Computed values

- h-BN (monolayer, free-standing), defect: Ru_B: r2SCAN+rVV10 (remark: depends on the cell's size; a lower bound, as the guest's own compounds aren't counted; not checked against measurements) zero-charge defect formation energy, boron-rich growth conditions, bulk hcp Ru as reference phase 7.87 eV, zero-charge defect formation energy, nitrogen-rich growth conditions, bulk hcp Ru as reference phase 5.18 eV
- w-aluminum nitride, nearest-neighbor B_Al–V_N pair, charge state -1, C1 symmetry: DFT (r2SCAN) average B–N bond length over 2 bonds to the defect B 1.544 angstrom, total spin moment m_spin 0 μB